Calculated properties

hybrid DFT (HSE06) gives an Se-for-As substituted dangling-bond site (one As, one Ga and one In back-bond) near the interface of Al<sub>2</sub>O<sub>3</sub> on the As-terminated In<sub>0.5</sub>Ga<sub>0.5</sub>As(001) surface (interface 2: In<sub>0.5</sub>Ga<sub>0.5</sub>As(001)/Al<sub>2</sub>O<sub>3</sub>, lower In<sub>0.5</sub>Ga<sub>0.5</sub>As face, As termination, 1.3 Å into In<sub>0.5</sub>Ga<sub>0.5</sub>As) (remark: one site in one model; this method missed its lab check) a Fermi contact coupling of 75As at the atom carrying the most spin, charge state -1 of 313.9 MHz.